rhombohedral Be2B2C [R-3m, no. 166]
functional: DFT-r2SCAN
E_f: 0.27 eV per atom